Calculated properties

1. monoclinic diarsenic triselenide (space group C2/m), interstitial O (O_i): DFT-HSE06 distance from the O atom to its nearest neighbour, As (charge 0) 1.75 Å, distance from the O atom to its nearest neighbour, As (charge -2) 1.76 Å